Calculated properties

- TlYS₂ (P6₃/mmc): GGA-PBEsol theoretical energy band gap 1.3 eV
- chalcopyrite BeSiN₂, -0.8% uniaxial strain along [001]: mBJ theoretical energy band gap 5.0 eV
- PtPd2Ni3Si3 (Amm2), +1.6% biaxial strain in the (010) plane: r²SCAN theoretical energy band gap 0.0 eV
- Sr₂CP₂Cl₂ (C2/m), -1% biaxial strain in the (001) plane: PBE0@PBE theoretical energy band gap 2.9 eV